Calculated properties

Crystal, Space group, System, Method, Remark, Result, observed
monoclinic hafnium zirconium oxide HfZr₂O₆, P2₁/c, -, r2SCAN, -, total magnetic moment per atom 0.00 Bohr magnetons per atom, -
monoclinic calcium hafnium germanide Ca₃Hf₂Ge, P2₁/m, -, r2SCAN, the magnetic order is undecided, largest site-resolved magnetic moment 0.05 Bohr magnetons; net magnetization 0.01 T; magnitude of the spin polarization at the Fermi level 7 %, -
monoclinic magnesium aluminium oxide(0 0 1), C2/m, -, r2SCAN, -, E_vac − E_VBM 4.91 eV, -
Y4O5, C2/m, -, r2SCAN, -, formation energy from the elements -3.53 eV atom⁻¹, -
hexagonal AlSi₂C₂N(213̄0), P6₃mc, -, r2SCAN, -, E_surf 2.76 J/m2, -
tetragonal intermetallic ErFeZn₂, P4/nmm, -, r2SCAN, -, density 8.31 g/cm³; DOS(EF) 0.59 per eV per atom, -
monoclinic lithium barium titanium oxide LiBa₂Ti₅O₁₃, Cm, -, r2SCAN+U, -, density 4.44 g/cm³; energy relative to competing phases 85 meV per atom, -
trigonal MgB₄ON₄, P3m1, -, r2SCAN, -, G-modulus 284 GPa; elastic modulus 656 GPa, -
LiNO3, R-3c, -, r2SCAN, -, atomic volume 9.4 A^3/atom, -
tetragonal intermetallic MnAl₃, P4₂/mnm, "double counting: fixed, bands: pbesol, kelvin: 600", "PBEsol+DMFT at 600 K with a fixed double counting, paramagnetic", -, "Eg (DMFT, paramagnetic) 0.0 eV; ratio of the DMFT effective mass to the band mass 2.00; DMFT-calculated electronic heat capacity coefficient per f.u. 17.8 mJ/(mol K²); largest PM-state long-lived site magnetic moment along one axis calculated with DMFT 0.87 Bohr magnetons; largest single-axis instantaneous local moment from dynamical mean-field theory 2.04 Bohr magnetons", "MnAl3 (phase not stated): band gap 0 eV (metallic, no gap)"
monoclinic palladium gold gallium oxide Pd₂AuGaO₅, P2/m, -, r2SCAN, -, atomic volume 13.0 A^3/atom, -
Ag2HfO3, Cm, -, r2SCAN, -, theoretical energy gap 1.63 eV, -